{"formula": "slab of Si(100)-(2×1) with each dimer atom capped by one H and HF subsequently added at an areal density of 1.7 nm⁻²", "case": "recoil ejection of SiF2 from the surface, single trajectory, recoil energy 5.86 eV, whole SiF2 group kicked along the outward surface normal, 2 Si–Si bonds to the surface, group's Si atom 1.38 Å below the topmost atom, 1.18 nm² cell, 0 K", "xc": "r²SCAN molecular dynamics", "kinetic energy of SiF2 along the surface normal at t = 13.3 fs [eV]": 4.97, "kinetic energy of SiF2 along the surface normal at t = 26.8 fs [eV]": 3.43, "kinetic energy of SiF2 along the surface normal at t = 46.3 fs [eV]": 1.66, "kinetic energy of SiF2 along the surface normal at t = 77.8 fs [eV]": 0.41, "kinetic energy of SiF2 along the surface normal at t = 136.3 fs [eV]": 0.21, "kinetic energy of SiF2 along the surface normal at t = 200.8 fs [eV]": 0.21}